Simulation summary

GeSiSn [P3m1, #156], (11-20) facet, 8.3 Å film, hydrogen-capped; DFT (r2SCAN); theoretical minimum direct band gap: 1.403 eV